DFT results

With HSE06 on r2SCAN geometries, we obtain for a Ga atom (bonded to 4 O; 2.07 Å from the defect) at an O vacancy (charge +2; the missing O was bonded to 1 Ga and 3 Zn; nearest metals Zn at 2.1 Å, Zn at 2.1 Å, Ga at 2.1 Å, Zn at 2.3 Å and Ga at 3.1 Å) in amorphous InGaZnO₄ (a-InGaZnO₄) (remark: such values missed their lab check; a learned potential made the glass) a quadrupole coupling C_Q of ⁷¹Ga of 13.4 MHz.